Computed values

Formula, Space group, System, Functional, Result
C18H10Cl2O2Te2, #14, -, r²SCAN+D4, enthalpy of formation -0.1 eV/atom
Ta2SnSe4, #44, "+3.6% equibiaxial strain in (100), other strain components zero", SOGGA, average DOS within approximately ±0.2 eV of the Fermi level 0.378 states/eV per atom